First-principles data

[LAK on r2SCAN geometries] amorphous In-Ga-Zn oxide (In:Ga:Zn = 5:1:6), Zn atom (bonded to 4 O; 2.54 Å from the defect) at an O vacancy holding two H (charge +2; as one H on metal and a hydroxyl; the missing O was bonded to 2 In and 1 Ga; nearest metals Ga at 1.8 Å, In at 2.3 Å, In at 2.4 Å, Zn at 3.4 Å and Zn at 3.7 Å) (remark: such values missed their lab check; a learned potential made the glass): quadrupole coupling C_Q of ⁶⁷Zn = -10.5 MHz
[r2SCAN-D4//ωB97X-D3(BJ)] gas-phase formation of Mo(NH2)4Cl and HCl from Mo(NH2)3Cl2 and NH3 by protonolysis (remark: the same calculation in ωB97M-V missed its lab check on transition metals' reaction enthalpies): reaction enthalpy at 298 K = 78.8 kJ/mol
[r2SCAN meta-GGA] low-density amorphous InGaZnO4 (4.75 g/cm³), O atom (neighbours In at 2.05 Å (which has 3 O), In at 2.06 Å (5 O), In at 2.09 Å (4 O); 4.13 Å from the defect) at an O vacancy (charge +1; the missing O was bonded to 2 In and 1 Zn; nearest metals In at 2.1 Å, Zn at 2.4 Å, Zn at 2.8 Å, Zn at 3.7 Å and Ga at 4.0 Å) (remark: not checked against measurements; a learned potential made the glass; this form is never the stable one in HSE06): isotropic ¹⁷O hyperfine coupling = -51.6 MHz, principal ¹⁷O hyperfine value (smallest in size) = -39.6 MHz, principal ¹⁷O hyperfine value (middle in size) = -40.1 MHz, principal ¹⁷O hyperfine value (largest in size) = -75.1 MHz
[HISS] bixbyite yttria, Ni-on-Y substitution, on the Y site with 6 O neighbours at a mean 2.28 Å, net spin 0 μB at charge +1 and 1 μB at charge 0 (remark: a lower electronic state was found; such barriers missed their lab check, and real ones can be far lower): Marcus capture barrier (electron capture at charge +1) = 2.06 eV